* Fe2GaTi3 [P4/mmm, No. 123]: r²SCAN + spin-orbit coupling MAE density 0.063 MJ/m³, magneto-crystalline anisotropy energy E_MCA 0.017 meV per magnetic atom
* V5MoCr6 [Cmmm]: r²SCAN + spin-orbit coupling orbital moment of Mo for c-axis magnetisation -0.009 Bohr magnetons, μ_orb of Mo (spins ∥ a) -0.009 Bohr magnetons
* AgAuSe3Te [P21/m, No. 11], holes: r²SCAN + spin-orbit coupling (remark: The undoped crystal's own electrons and holes change the coefficient by 10 μV/K or more up to 10¹⁹ per cm³ at 300 K, up to 10²⁰ at 600 K and up to 10²⁰ at 900 K, and the second set's often at heavier doping and lower temperature too. Those values hang on the overlap, and on giving electrons and holes the same relaxation time. r2SCAN can close a real gap. HSE06 gives these bands a gap of 0.28 eV) largest ratio of power factor to scattering time at 600 K 16 ×10¹⁰ W/(m K² s), largest ratio of power factor to scattering time at 900 K 30 ×10¹⁰ W/(m K² s)
* F8H2NaPd [P-1, No. 2]: r²SCAN+rVV10 shifted to the HSE06 gap direct absorption coefficient at 589 nm 23 per μm
* In0.125Al0.375Ga0.5N/GaN on GaN(10−10): HSE06 + spin-orbit coupling (remark: the electron barrier from the first layer into the second missed its lab check) CBO (GaN − In0.125Al0.375Ga0.5N) -0.019 eV
* N2SY4 [C2/m, No. 12]: DFT (r2SCAN) intraband plasma frequency 1.91 eV, root-mean-square Fermi velocity 2.61 ×10⁵ m/s, interconnect figure of merit ρλ 37.3 ×10⁻¹⁶ Ω m², lowest Drude plasma frequency 1.53 eV, max. plasma freq. 2.13 eV, product of bulk resistivity and mean free path (ρ0λ) along the optimal axis 29.6 ×10⁻¹⁶ Ω m²
* Mn4SbSe8 [R-3m, No. 166]: r²SCAN + spin-orbit coupling MAE density -0.058 MJ/m³, magneto-crystalline anisotropy energy E_MCA -0.028 meV per magnetic atom
* FeLu6Sb2 [P-62m, No. 189]: r²SCAN + spin-orbit coupling MAE density 0.73 MJ/m³, magneto-crystalline anisotropy energy E_MCA 1.0 meV per magnetic atom
* Bi2CaO5 [Cmcm, No. 63]: r²SCAN + spin-orbit coupling (remark: The undoped crystal's own electrons and holes change the coefficient by 10 μV/K or more up to 10²¹ per cm³ at 300 K, up to 10²¹ at 600 K and up to 10²¹ at 900 K, and the second set's often at heavier doping and lower temperature too. Those values, of which some even have their sign reversed, hang on the overlap, and on giving electrons and holes the same relaxation time. r2SCAN can close a real gap. HSE06 gives these bands no gap) undoped thermopower at 300 K with ∇T along a -2 μV/K
* Li3CrV4O8 [C2/m]: r²SCAN+U shifted to the HSE06 gap direct absorption coefficient at 589 nm 9.6 per μm
* OZn [P63mc, No. 186], substitutional In impurity at the Zn site, Wyckoff 2b, x = 1/3, y = 2/3, z = 0.17, at the chemical potential limit most favourable to the defect: r²SCAN with HSE06 band edges (remark: further charges may be stable) ΔEf(q = 0) with the Fermi energy at the VBM 0.46 eV
* AlRh2V [I4/mmm, No. 139]: r²SCAN + spin-orbit coupling orbital moment of V for c-axis magnetisation 0.012 Bohr magnetons
* Hf3O8Ti [P-1, No. 2], substitutional Gd impurity at the Hf site, Wyckoff 2i, x = 0.22, y = 0.29, z = 0.48, growth conditions giving the defect its lowest formation energy: r²SCAN with HSE06 band edges formation energy with the Fermi level at midgap 0.88 eV
* TaV3Se8 [R-3m]: r²SCAN + spin-orbit coupling orbital moment of Ta for c-axis magnetisation 0.001 Bohr magnetons, μ_orb of Ta (spins ∥ a) -0.012 Bohr magnetons, μ_orb of V (spins ∥ a) -0.019 Bohr magnetons
* CoMgScY [P4mm, No. 99]: r²SCAN + spin-orbit coupling MAE density -0.036 MJ/m³, magneto-crystalline anisotropy energy E_MCA -0.020 meV per magnetic atom
* Pnma GeS(001) on I-43d Bi4Ge3O12(100): r²SCAN+rVV10 with HSE06 band edges (remark: this method missed its lab check) CBO (GeS − Bi4Ge3O12) 0.10 eV
* RbCl2F8 [C2/m]: DFT (r2SCAN) 4p-projected electron count per Rb site in the occupied bands 6.0, centre of gravity of the occupied Rb 4p states with respect to the top of the valence band -7.79 eV, 3p-projected electron count per Cl site in the occupied bands 3.2, centre of gravity of the occupied Cl 3p states with respect to the top of the valence band -5.44 eV, 2p-projected electron count per F site in the occupied bands 5.4, centre of gravity of the occupied F 2p states with respect to the top of the valence band -2.86 eV
* IrO2H5Cl6 [C2/c]: r²SCAN+rVV10 iridium electric field gradient (Vzz) 26.4 ×10²¹ V/m², electric field gradient asymmetry η at the iridium nucleus 0.67, size of the Ir NMR quadrupolar coupling CQ 521 MHz, highest-frequency Ir NQR line 279 MHz
* GeSi2Sn [I-42d, No. 122]: DFT (r2SCAN) (remark: signs depend on the cell's orientation) electrooptic constant r41 -0.15 pm/V
* orthorhombic InO4V, O vacancy, 8f site at (0, 0.25, 0.05): r²SCAN with HSE06 band edges ε(2+/+) − Ev 2.59 eV, Ec − ε(2+/+) 2.12 eV
* Ba2FFeO3 [P4/nmm, No. 129]: r²SCAN + spin-orbit coupling MAE density -0.12 MJ/m³, magneto-crystalline anisotropy energy E_MCA -0.086 meV per magnetic atom
* CaHfTiPt2 [I-4m2]: DFT (r2SCAN) platinum electric field gradient (Vzz) -20.7 ×10²¹ V/m², electric field gradient asymmetry η at the platinum nucleus 0.37
* AsSb [R3m, No. 160]: vdW-DF3-opt2 formation energy from the elements -0.01 eV atom⁻¹
* CuNb2Se12Tl3 [P21/c, No. 14], lattice parameters and atomic positions from r2SCAN+rVV10: G₀W₀@r²SCAN theoretical energy band gap 1.73 eV